Computed values

crystal; system; theory; remark; thermochemical threshold at 0 K [eV]
NH2⁺ + Bi + 2e⁻ fragmentation channel of gas-phase Bi(NH2) under electron ionization; -; r²SCAN-D4//ωB97X-D3(BJ); not checked against measurements; 13.04
gas-phase dissociative electron attachment e⁻ + Ir(acac)(cod) → Ir(cod)⁻ + acac; acac: acetylacetonato, cod: 1,5-cyclooctadiene; r²SCAN-D4//ωB97X-D3(BJ); not checked against measurements; 4.60
the gas-phase dissociative ionization e⁻ + SF5Br → SF5⁺ + Br + 2 e⁻; -; PBE0-D3(BJ)//ωB97X-D3(BJ); not checked against measurements; 11.54
gas-phase ion-pair formation e⁻ + Ti(NEtMe)3 → Ti(NEtMe)2⁺ (rearranged) + NEtMe⁻ + e⁻; -; ωB97M-V//ωB97X-D3(BJ); not checked against measurements; 8.17
the gas-phase dissociative ionization e⁻ + Pb(OH)2 → Pb(OH) + OH⁺ + 2 e⁻; -; PBE0-D3(BJ)//ωB97X-D3(BJ); not checked against measurements; 16.25
the gas-phase dissociative ionization e⁻ + AlF(NH2) → AlF⁺ + NH2 + 2 e⁻; -; PBE0-D3(BJ)//ωB97X-D3(BJ); not checked against measurements; 11.98
gas-phase dissociative ionization e⁻ + SiMe3(acac) → SiMe2(acac) + CH3⁺ + 2 e⁻; acac: acetylacetonato; r²SCAN-D4//ωB97X-D3(BJ); not checked against measurements; 11.68
reaction Ge(NH2)2(g) + e⁻ → Ge(NH2)(g) + NH2⁻(g); -; CCSD(T)//ωB97X-D3(BJ); not checked against measurements; 2.89
gas-phase dissociative electron attachment e⁻ + IrCp(py) → Ir(py) + Cp⁻; py: pyridine; B2GP-PLYP-D3(BJ)//ωB97X-D3(BJ); "not checked against measurements; spin-contaminated"; 3.60
dissociative electron capture by gaseous Sb(SH)3 to form the Sb(SH)2⁻ anion and neutral SH; -; r²SCAN-D4//ωB97X-D3(BJ); not checked against measurements; 0.73
gas-phase dissociative electron attachment e⁻ + HfCl2(NMe2) → HfCl(NMe2) + Cl⁻; -; CCSD(T)//ωB97X-D3(BJ); "not checked against measurements; the spin-orbit correction may lower a closed shell slightly too much"; 1.56
gas-phase DEA reaction HfH2F + e⁻ → HfH2⁻ + F; -; PBE0-D3(BJ)//ωB97X-D3(BJ); "not checked against measurements; a structure keeps a stray imaginary mode"; 6.41
dissociative electron attachment to gas-phase BOF2 yielding O⁻ and BF2; -; CCSD(T)//ωB97X-D3(BJ); not checked against measurements; 4.26
gas-phase dissociative electron attachment e⁻ + SnMeBr3 → SnMeBr2⁻ + Br; -; PBE0-D3(BJ)//ωB97X-D3(BJ); not checked against measurements; 0.11
the gas-phase dissociative ionization e⁻ + Si(vinyl)2 → Si(vinyl)⁺ + C2H3 + 2 e⁻; -; B2GP-PLYP-D3(BJ)//ωB97X-D3(BJ); not checked against measurements; 10.39
MoBr3⁺ formation from gas-phase MoClBr3 (e⁻ + MoClBr3 → MoBr3⁺ + Cl + 2e⁻); -; ωB97M-V//ωB97X-D3(BJ); not checked against measurements; 12.18